First-principles data

## Hf(CH3O)(MeCp)2(CH2) adsorbed on Hf/N-terminated HfN(100)
rev-vdW-DF2 results
closest C(ads)–Hf(surf) contact: 2.38 angstrom
closest O(ads)–Hf(surf) contact: 2.25 angstrom
longest Hf-C bond length in the adsorbate: 2.63 angstrom
length of the longest C-C bond within the adsorbed species: 1.49 angstrom
intra-adsorbate Hf–O bond length: 2.16 angstrom
intra-adsorbate C–O bond length: 1.43 angstrom